crystal & space group & system & functional & remark & isotropic hyperfine interaction parameter for tantalum-181 [MHz] \\
\hline
monoclinic HfO2 & P21/c & Ta on Hf's site next to Zr on Hf's site, charge 0, spin 1/2, about C1 symmetry, nucleus: Ta with 7 O at 2.01 to 2.23 Å, part of the defect and with the most spin & PBEsol on HSE06 geometries & transition-metal guests' couplings missed their lab check; much of the isotropic part may be the PAW potential's error; the PAW potential made test molecules' isotropic parts too large; the orbital term is left out, and may be large; the isotropic part lacks core polarization & -253 \\
monoclinic ZrO$_{2}$ & - & scandium on the zirconium site next to tantalum on the zirconium site (Sc$_\text{Zr}$–Ta$_\text{Zr}$), charge -1, spin 1/2, about C1 symmetry, nucleus: Ta with 7 O at 2.02 to 2.24 Å, part of the defect and with the most spin & HSE & transition-metal guests' couplings missed their lab check; much of the isotropic part may be the PAW potential's error; the PAW potential made test molecules' isotropic parts too large; the orbital term is left out, and may be large; the isotropic part lacks core polarization; in a test radical the isotropic part was over 25% off the all-electron value & -437 \\
rutile SnO2 & P42/mnm & Ga on Sn's site next to Ta on Sn's site, charge +1, spin 1/2, about Cs symmetry, nucleus: Ta with 6 O at 1.90 to 2.06 Å, part of the defect, 4.83 Å from the atom with the most spin & HSE & transition-metal guests' couplings missed their lab check; the PAW potential made test molecules' isotropic parts too large; the isotropic part lacks core polarization; in a test radical the isotropic part was over 25% off the all-electron value & -0.34 \\
ordered Hf$_{0.5}$Zr$_{0.5}$O$_{2}$ & Pc, no. 7 & tantalum on the hafnium site next to a vacancy on the oxygen sublattice (Ta$_\text{Hf}$–V$_\text{O}$), polar orthorhombic phase, Hf and Zr in alternate (001) planes, charge 0, spin 1/2, on the O site with 2 Hf and 2 Zr at a mean 2.19 Å, about C1 symmetry, nucleus: Ta with 6 O at 2.03 to 2.18 Å, part of the defect and with the most spin & PBEsol on HSE06 geometries & transition-metal guests' couplings missed their lab check; much of the isotropic part may be the PAW potential's error; the PAW potential made test molecules' isotropic parts too large; the orbital term is left out, and may be large; the isotropic part lacks core polarization & -137 \\